DFT results

Task: estimate the ωB97X-D3(BJ) result for the vapor-phase ligand metathesis of MoO(CH3)2Cl2 with Al(CH3)3 giving MoO(CH3)3Cl and Al(CH3)2Cl.
Answer: Mo–C internuclear separation for the new bond in the first-listed product 2.11 Å, first-product Mayer bond order for the newly created Mo–C bond 1.09, charge on Mo in the first product from Hirshfeld population analysis 0.78 e, length of the newly formed Al–Cl bond in the second product 2.11 Å, MBO of the newly formed Al–Cl bond in product 2 1.14 and Al Hirshfeld charge (product 2) 0.58 e

Task: estimate the ωB97X-D3(BJ) result for the gas-phase ligand exchange MoHCp(CO)3 + Al(CH3)3 → Mo(CH3)Cp(CO)3 + AlH(CH3)2.
Answer: Mo–C internuclear separation for the new bond in the first-listed product 2.29 Å, first-product Mayer bond order for the newly created Mo–C bond 0.96, charge on Mo in the first product from Hirshfeld population analysis 0.35 e, length of the newly formed Al–H bond in the second product 1.59 Å, MBO of the newly formed Al–H bond in product 2 0.94 and Al Hirshfeld charge (product 2) 0.55 e

Task: estimate the ωB97X-D3(BJ) result for the gas-phase ligand exchange MoCp2Cl2 + Al(CH3)3 → Mo(CH3)Cp2Cl + Al(CH3)2Cl.
Answer: Mo–C internuclear separation for the new bond in the first-listed product 2.21 Å, first-product Mayer bond order for the newly created Mo–C bond 0.98, charge on Mo in the first product from Hirshfeld population analysis 0.49 e, length of the newly formed Al–Cl bond in the second product 2.11 Å, MBO of the newly formed Al–Cl bond in product 2 1.14 and Al Hirshfeld charge (product 2) 0.58 e